First-principles data

Crystal	Symmetry	Method	Remark	Result
Mg4ZnO5	Immm	DFT-LDA	doubtful	hole effective mass m_h* harmonically averaged over directions 2.181 m0
ScIn6GaO12	R3	GGA-PBEsol	doubtful	hole effective mass m_h* harmonically averaged over directions 3.043 m0
Mg2HgZnTe4	C2	PBEsol+D3(BJ)	-	hole effective mass m_h* harmonically averaged over directions 0.280 m0
Sn3S2Se4	C2/m	GGA-PBE	doubtful	hole effective mass m_h* harmonically averaged over directions 2.306 m0
Mo3SeS5	Cm	PBE+D3(BJ)	-	hole effective mass m_h* harmonically averaged over directions 0.712 m0; mixing enthalpy with respect to R3m MoSe2 and R3m MoS2 -0.184 meV atom⁻¹
Si2AsP	Cm	PBE+D4	-	hole effective mass m_h* harmonically averaged over directions 0.459 m0
MgHgCd2Te4	I-4	WC	-	hole effective mass m_h* harmonically averaged over directions 0.151 m0
YNbO4	P2/c	GGA-PBE	-	hole effective mass m_h* harmonically averaged over directions 1.744 m0